Zr2FeGe (P21/m) was studied in DFT-r2SCAN, where its average distance from the Fe site to its 9 nearest neighbors equals 2.702 Å.